[a mean-field microkinetic model on optB88-vdW//rev-vdW-DF2 (worse than guessing on published processes)] thermal ALD of PtSi on Si-terminated PtSi(011) (b < a < c setting) using Pt(CH₃)₂(CO)₂ followed by Si₂H₆, doses: 10 Pa for 2 s then 100 Pa for 10 s, with 5 s purges (remark: this model missed its lab check; growth from the precursor alone may be false; the model has no sink for the precursor's carbon, so any that stays limits growth; saturation is unsure, as dense layers rebuild the surface; unlimited, CVD-like growth from an endless supply of gas, with solid C favoured): net Pt GPC at 300 °C = 1.3 atoms/nm², net Si GPC at 300 °C = 1.3 atoms/nm², net Pt GPC at 400 °C = 9.6 atoms/nm², net Si GPC at 400 °C = 9.6 atoms/nm²